First-principles data

Calculations on Ag3SeF2 (Immm) with HSE06 yield a density of states within about 0.2 eV of the Fermi level of 0.196 states/eV per atom.